Computed values

Cu2O(100) with 5.6 bridging OH per nm² (a model of copper's native oxide) versus amorphous SiO2 with 4.1 OH per nm², initial uptake of bis(cyclopentadienyl)dihydridomolybdenum with no inhibitor, precursor at 10 Pa by transition-state theory on optB88-vdW//r2SCAN+rVV10 (no better than guessing on published processes) (remark: r2SCAN+rVV10 missed its lab check on sticking probabilities; first steps on ideal surfaces, not a film's selectivity; one patch of a glass that a learned potential made; the slab has a lower form; this approach missed its lab check on selectivity; uptake on SiO2 may be too high; uptake on oxidised Cu may be too low) -> log10 of the uptake rate on oxidised Cu over that on SiO2 (350 °C) -8.0